{"formula": "FLuS", "sg": "R-3m", "xc": "DFT-r2SCAN", "shear modulus [GPa]": 43, "Young's modulus [GPa]": 111}